Computed values

Within DD-r2SCAN, a S–In defect pair (S_O–In_Hf) in monoclinic hafnium(IV) oxide (in its lowest form at each charge) (remark: not checked against measurements) is found to have a lowest principal value of the force dipole tensor at defect charge q = +1, Fermi level at the top of the valence band (positive when it dilates the crystal) of 6.5 eV, an intermediate principal double-force moment of the defect (elastic dipole, positive = expansive), charge +1, Fermi level at the top of the valence band of 15.9 eV and a maximum eigenvalue of the elastic dipole tensor P_ij for q = +1 and E_F = E_VBM (positive = expansive) of 20.5 eV.